Compound & Space group & Case & Functional & Result \\
\hline
Cu3Au-type Cu3Pt & - & - & DFT-PBE & cell volume per atom 13.0 Å³/atom \\
fluorite-type CoSi2 & Fm-3m, #225 & +1.5% axial strain along [001] at fixed cross-section & PBE+rVV10L & average DOS within approximately ±0.2 eV of the Fermi level 0.356 states/eV per atom; mean magnitude of the group velocity on the Fermi surface 7.276 10⁵ m/s; E_strained − E_unstrained 2.029 meV atom⁻¹; uniaxial normal stress (compression negative) 3.454 GPa \\
thiogallate-type Al2CdSe4 & - & - & DFT (LDA) & E_form -0.78 eV per atom \\
TaSiC2 & R3m & - & DFT-PBE & ρλ figure of merit for basal-plane transport 16.96 10⁻¹⁶ Ω m²; ρλ along the c-axis 12.61 10⁻¹⁶ Ω m² \\